The reaction O-Co(C5H5)* + H2O → O-Co(OH)* + CpH (co-reactant's ligand exchange; following O-H* + CoCp2 → O-Co(C5H5)* + CpH; the grafted Co is bonded to one O and one OH of the surface) on silanol-terminated SiO2(101) in the α-cristobalite structure, αOH = 4.9 OH/nm² (single silanols only) (lateral cell area of 1.63 nm²) was studied in RPBE//r²SCAN+rVV10 (remark: r2SCAN+rVV10 missed its lab check on barriers; a spin crossing wasn't calculated; the reference surface isn't in its lowest form; the reference surface relaxed to a lower form), where its ETS − E(separated reactants) equals 0.73 eV and its activation energy of the reverse reaction starting from the adsorbed products equals 0.49 eV.

The reaction Si-H* + RuO4 → Si-(RuO4·H)* on β-Si3N4(0001) surface terminated with 6.0 Si-H and 6.0 NH groups per nm² (slab cell with a surface area of 1.50 nm²) was studied in optB88-vdW//r²SCAN+rVV10 (remark: r2SCAN+rVV10 missed its lab check on barriers), where its energy of the transition state with respect to the separated reactants equals -0.25 eV.

The reaction OH* + triazole → C2H2N3* + H2O (triazole = 1,2,4-triazole) on amorphous Al2O3 with 7.2 OH per nm² (1.11 nm² cell) was studied in optB88-vdW//r²SCAN+rVV10 (remark: r2SCAN+rVV10 missed its lab check on barriers; a lower path may exist; one patch of a glass that a learned potential made; other bonds change too; the slab has a lower form), where its energy of the transition state with respect to the separated reactants equals -0.37 eV.

Within r²SCAN+rVV10, the reaction [C5H14NSi]* + Ti(NMe2)4 → NMe2* + [C5H14NSi]Ti(NMe2)3* (Ti(NMe2)4 = tetrakis(dimethylamido)titanium) at a full inhibitor layer of (dimethylamino)trimethylsilane (bound by SiMe3(NMe2) → SiC5H14N* + ½ H2; 1.9 per nm²) on clean Ru(0001) surface (slab cell with a surface area of 1.57 nm²) (remark: not checked against measurements; from a constrained structure, not a true saddle) is found to have an energy of the transition state with respect to the separated reactants of 1.71 eV and a transition-state energy relative to the adsorbed state of 2.40 eV.

Within rev-vdW-DF2//r²SCAN+rVV10, the reaction [CH3S]* + Mo(CO)6 → [CH3S]Mo(CO)5* + CO at a full inhibitor layer of methanethiol (bound by MeSH → CH3S* + ½ H2; 8.1 per nm²) on clean W(110) surface (slab cell with a surface area of 1.48 nm²) (remark: not checked against measurements; a higher saddle may lie on the way; from a constrained structure, not a true saddle) is found to have an energy of the transition state with respect to the separated reactants of 2.78 eV and a transition-state energy relative to the adsorbed state of 3.12 eV.

Within optB88-vdW//r²SCAN+rVV10, the reaction [C2H2N3]* + HfCl4 → Cl* + [C2H2N3]HfCl3* at a full inhibitor layer of 1,2,4-triazole (bound by triazole → C2H2N3* + ½ H2; 5.4 per nm²) on clean Cu(111) surface (slab cell with a surface area of 1.48 nm²) (remark: not checked against measurements; the top may be a constrained point on the way into the layer) is found to have an energy of the transition state with respect to the separated reactants of -0.51 eV.

Within r²SCAN+rVV10, the reaction O-H* + Hf(NMe2)4 → O-Hf(NMe2)3* + HNMe2 (Hf(NMe2)4 = tetrakis(dimethylamido)hafnium) at a full inhibitor layer of ethanol (bound by EtOH + OH* → C2H5O* + H2O; 5.9 per nm²), less one molecule per cell, on amorphous HfO2 with 6.7 OH per nm² (1.19 nm² cell) (remark: not checked against measurements; an unconfirmed saddle; one patch of a glass that a learned potential made) is found to have an energy of the transition state with respect to the separated reactants of 0.00 eV, a transition-state energy relative to the adsorbed state of 0.84 eV and an ETS(inhibited) − ETS(uninhibited), each at its best site of 2.06 eV.